1. Al3YN4 (Cm), La_Al defect, an ordered alloy, on the 2a site with 4 N neighbours at a mean 1.96 Å: DD-RSH-CAM (remark: this charge state isn't settled) shortest La–N bond length, q = +2 2.29 Å, off-centre displacement of the La atom at charge +2 0.33 Å, shortest La–N bond length, q = +1 2.30 Å, off-centre displacement of the La atom at charge +1 0.33 Å, shortest La–N bond length, q = 0 2.32 Å, off-centre displacement of the La atom at charge 0 0.04 Å
2. alpha-silicon nitride, La_Si defect, on the 6c site with 4 N neighbours at a mean 1.74 Å: HSE06 (remark: this charge state isn't settled) shortest La–N bond length, q = -1 2.32 Å, off-centre displacement of the La atom at charge -1 2.21 Å, shortest La–N bond length, q = -2 2.41 Å, off-centre displacement of the La atom at charge -2 2.25 Å